First-principles data

PBEsol on HSE06 geometries predicts that the S(C)–O(i) complex in 4H-SiC in P63mc (4H polytype, charge +1, spin 1/2, on the quasi-cubic site of C, about C1 symmetry, nucleus: Si with 1 O at 1.78 Å and 4 C at 1.90 to 1.95 Å, 1.9 Å from the atom with the most spin) (remark: this charge is never the stable one) has a net unpaired spin inside the atomic Voronoi polyhedron of -0.005 electrons.

HSE06 predicts that Tc(Si) in beta-Si3N4 (charge +2, spin 1/2, about Cs symmetry, nucleus: Si with 4 N at 1.71 to 1.79 Å, 3.16 Å from the atom with the most spin) has a net unpaired spin inside the atomic Voronoi polyhedron of 0.005 electrons, a s-orbital spin population in the atom's PAW sphere of 0.001 electrons, an integrated p spin density inside the atomic PAW sphere of 0.004 electrons and an atomic d spin population ρ_d (PAW sphere) of 0.001 electrons.

r2SCAN on HSE06 geometries predicts that the Zr(Hf)–V(O) complex in polar orthorhombic HfO2 in Pca21 (charge -1, spin 1/2, on the O site with 4 Hf at a mean 2.18 Å, about C1 symmetry, nucleus: Hf with 6 O at 2.05 to 2.22 Å, 3.22 Å from the atom with the most spin) (remark: the electron may be partly the host's own) has a net unpaired spin inside the atomic Voronoi polyhedron of 0.084 electrons.

r2SCAN on HSE06 geometries gives Be on Ga's site next to a vacancy of As in zinc-blende GaAs in F-43m (charge -1, spin 1/2, about Cs symmetry, nucleus: Ga with 4 As at 2.45 to 2.46 Å, 4.13 Å from the atom with the most spin, mean of 2 alike) (remark: this charge is never the stable one) a net unpaired spin inside the atomic Voronoi polyhedron of 0.028 electrons.

PBEsol on HSE06 geometries predicts that the Bi(Si)–V(Si) complex in Si (charge -1, spin 1, about C3v symmetry, nucleus: Si with 3 Si at 2.34 Å and 1 Bi at 2.71 Å, 4.51 Å from the atom with the most spin, mean of 3 alike) has a net unpaired spin inside the atomic Voronoi polyhedron of 0.045 electrons.

PBEsol on HSE06 geometries predicts that the F(O)–Si(La) complex in hexagonal La2O3 (charge +1, spin 1/2, on the O site with 6 La at a mean 2.73 Å, about C1 symmetry, nucleus: Si with 4 O at 1.65 to 1.68 Å, part of the defect, 3.97 Å from the atom with the most spin) (remark: this charge is never the stable one; the cell is far too small for this state) has a net unpaired spin inside the atomic Voronoi polyhedron of 0.004 electrons.

r2SCAN on HSE06 geometries gives vanadium at the Ge position in rutile GeO2 (charge 0, spin 1/2, about D2h symmetry, nucleus: V with 6 O at 1.91 to 1.92 Å, part of the defect and with the most spin) a net unpaired spin inside the atomic Voronoi polyhedron of 0.984 electrons.

HSE06 gives Al on Y's site next to Hf on Y's site in cubic Y2O3 in Ia-3 (charge 0, spin 1/2, on the Y site with 6 O at a mean 2.28 Å and the Y site with 6 O at a mean 2.28 Å, about C1 symmetry, nucleus: Y with 6 O at 2.24 to 2.52 Å, with the most spin) a net unpaired spin inside the atomic Voronoi polyhedron of 0.204 electrons, a s-orbital spin population in the atom's PAW sphere of 0.014 electrons, an integrated p spin density inside the atomic PAW sphere of 0.021 electrons, an atomic d spin population ρ_d (PAW sphere) of 0.106 electrons and an atomic f spin population ρ_f (PAW sphere) of 0.003 electrons.